{"compound": "GaAs", "space_group": "F-43m", "system": "interstitial He at the antiphase boundary on (110), after sliding sideways from the ideal structure, charge 0", "method": "PBEsol on rescaled r2SCAN geometries (VASP)", "remark": "not checked against measurements", "minimum segregation energy over the fault sites (E_seg < 0 when bound) [eV]": 0.006, "segregation energy at the lowest-energy site near the fault (negative = bound) [eV]": -0.016}
{"compound": "Ti(N(CH3)2)Cl2* on Al-terminated Al3Ti(110)", "method": "RPBE//rev-vdW-DF2", "remark": "the same calculation in rev-vdW-DF2 missed its lab check", "ΔE_form, energy zero set by solid Ti and CH4, NH3, HCl and H2 gases [eV]": -1.36}
{"compound": "PH3 adsorbed on single-layer WS2 without a substrate", "system": "coverage 0.72 × 10¹⁴ cm⁻², molecular state", "method": "HSE06-D3//r2SCAN+rVV10", "remark": "not checked against measurements", "adsorption energy (negative if bound) [eV]": -0.30}
{"compound": "the aqueous reaction Si(CH3)3(OSiH3) + H3PO4 → Si(CH3)3(OP(O)(OH)2) + SiH3(OH)", "system": "undissociated molecules at 1 mol/L in pure water, no explicit solvent", "method": "ωB97M-V/C-PCM//B3LYP-D4", "remark": "checked against only a few measurements", "ΔG_rxn at 25 °C [kJ/mol]": 0.9}